Calculated properties

Crystal, Space group, System, Functional, IP [eV]
Mg2C3, Pnnm, "(100) surface, 7.9 Å film", LDA, 4.5
Bi2ZnF12, -, two-dimensional (2D) nanosheet, HLE16, 13.0